Simulation summary

r2SCAN+rVV10 predicts that the reaction GeH3* → GeH* + H2(g) (elimination from an adsorbed fragment; the group's H leaves with one of its own H atoms) at the two atoms of one dimer (Ge-GeH3 and Ge-H) on otherwise H-covered Ge(001)-2×1 (2.56 nm² cell) (remark: not checked against measurements; the surface rearranged as it relaxed) has a ΔE_rxn (separated products) of 1.32 eV, a reaction energy with products still adsorbed of 1.36 eV and a ΔE_des of the gaseous product of -0.04 eV.
HSE06 on r2SCAN geometries predicts that glide on (111) with slip vector 1/2[1-10] in BAs (F-43m, No. 216) (shuffle set, free-hole concentration of 2×10²⁰ cm⁻³) (remark: not checked against measurements) has an unstable stacking-fault energy, relaxed only along the normal of 3324 mJ/m².